{"compound": "interfacial Sb in the Cu(111)/bcc-Ta(110) coincidence-lattice supercell", "system": "one solute atom per 0.78 nm², with Ta strained 3.1% and -2.7% to fit a 14:10 surface-cell match at 10.2° rotation", "method": "GGA-PBEsol", "remark": "the same calculation in r2SCAN missed its lab check; an idealized interface, with no sites tried inside the Ta; the conductor would break within itself first", "free-surface minus interface segregation energy per solute atom (Rice-Wang, negative = embrittling), with the solute on the Cu fracture surface [eV]": -1.20}
{"compound": "Ru(0001), with a quarter layer of O in hcp hollows (2×2)", "system": "band of the antisymmetric C-H stretch of CH3 bonded to N (the lower in wavenumber of 2 such; 2 modes per cell) at the reacting site after the step SiMe3(NMe2) → SiMe3* + NMe2*, 1.0 nm² cell", "method": "rev-vdW-DF2", "remark": "not checked against measurements; the product may have lower forms", "infrared band strength per cell for out-of-plane polarisation [km/mol]": 1.1}
{"compound": "elementary step SiFCH₃* → CH₃* + SiF* on CoSi₂(110) with mixed Co/Si termination", "method": "rev-vdW-DF2", "remark": "this method missed its lab check", "E_a from the adsorbed reactant [eV]": 0.92}
{"compound": "gaseous TaCl2(OiPr)2", "system": "name: dichlorodiisopropoxotantalum", "method": "ωB97M-V//ωB97X-D3(BJ)", "remark": "not checked against measurements", "adiabatic ionization energy (AIE) [eV]": 5.56}
{"compound": "*CH₃C(CH₂)OH → *CH₃C(CH)OH + *H on the Al/Ru-terminated RuAl(110) facet", "method": "optB88-vdW//rev-vdW-DF2", "remark": "the same calculation in rev-vdW-DF2 missed its lab check", "E_a from the adsorbed reactant [eV]": 0.20, "transition-state energy relative to the gas-phase reactant [eV]": -1.11}
{"compound": "HfO2", "space_group": "Pca21", "system": "F on O's site next to F on O's site, charge -1, spin 1/2, on the O site with 3 Hf at a mean 2.10 Å and the O site with 4 Hf at a mean 2.18 Å, about C1 symmetry, nucleus: Hf with 6 O at 2.09 to 2.26 Å, 3.19 Å from the atom with the most spin", "method": "DD-PBE0 on HSE06 geometries", "remark": "this charge is never the stable one; the electron may be partly the host's own", "integrated spin magnetization in the atom's Voronoi volume [electrons]": 0.186}
{"compound": "NiAl", "space_group": "Pm3̄m, No. 221", "system": "atomic C adsorbate on the (110)-oriented surface, ideal unreconstructed (5 4 1̄) vicinal, 10.5 Å terraces, steps running along [11̄1], C decorating the step at a linear density of 1/9.9 Å⁻¹ and bonded to 1 step-edge Ni, 1 terrace Ni, and 1 Ni plus 1 Al at the step foot", "method": "GGA-PBEsol", "remark": "not checked against measurements; on a coarse k-mesh; may be a saddle", "energy relative to the most stable step site [eV]": 0.29}
{"compound": "CH₂NH(ads) → CH₂(ads) + NH(ads) on Al/Cu-terminated θ CuAl₂(101)", "method": "r²SCAN+rVV10//rev-vdW-DF2", "remark": "not checked against measurements", "reaction energy for separately adsorbed reactants and products [eV]": -0.40}
{"compound": "4H-SiC", "system": "interstitial molybdenum atom (Moᵢ), 4H polytype, charge +1, spin 1/2, about C3v symmetry, nucleus: C with 4 Si at 1.88 to 1.99 Å and 1 Mo at 2.31 Å, 2.31 Å from the atom with the most spin, mean of 3 alike", "method": "DD-PBE0 on HSE06 geometries", "isotropic ¹³C hyperfine coupling constant [MHz]": -4.76, "¹³C anisotropic hyperfine parameter b (A∥ = a + 2b) [MHz]": 0.38, "integrated spin magnetization in the atom's Voronoi volume [electrons]": 0.007}
{"compound": "Si(100)-(2×1), with one Br on each dimer atom", "system": "one impact of a neutral 50 eV Ar atom, incident at 30° from the normal, on a line that passes 1.79 Å from Br 2.1 Å above the top and 1.40 Å from Si at the top, slab at 0 K, depths below the host's highest atom, negative above it", "method": "r²SCAN molecular dynamics", "remark": "one trajectory, not a mean", "depth z of the projectile 26.7 fs into the simulation [Å]": -2.75, "depth z of the projectile 31.2 fs into the simulation [Å]": -2.32, "depth z of the projectile 47.9 fs into the simulation [Å]": -0.82, "depth z of the projectile 192.5 fs into the simulation [Å]": -0.16, "depth z of the projectile 322.7 fs into the simulation [Å]": -2.91, "depth z of the projectile 418.1 fs into the simulation [Å]": -5.32}
{"compound": "(101) α-cristobalite SiO₂ with an OCH₃ density of 4.9 nm⁻²", "system": "one impact of a neutral 25 eV Ar atom, polar angle 0°, incoming line 2.00 Å from H (1.9 Å above top) and 1.51 Å from H (0.6 Å above top), 0 K substrate, depths below the host's highest atom, negative above it", "method": "r²SCAN molecular dynamics", "remark": "the total energy wasn't well conserved; one trajectory, not a mean", "potential energy change ΔV at 292.7 fs along the trajectory [eV]": 5.95}
{"compound": "3C-GaP", "system": "copper substitutional on gallium (CuGa), charge -1, spin 1/2, about C1 symmetry, nucleus: Ga with 4 P at 2.36 to 2.38 Å, 3.75 Å from the atom with the most spin, mean of 2 alike", "method": "r²SCAN on HSE06 geometries", "integrated spin magnetization in the atom's Voronoi volume [electrons]": 0.017}